Computed values

| Compound | Space group | Case | Theory | Cleavage energy Ecl [J m-2] |
|---|---|---|---|---|
| HfZr2TiSe8 | P2/m | sheet, 2 layers | r²SCAN+D3(BJ) | 0.4 |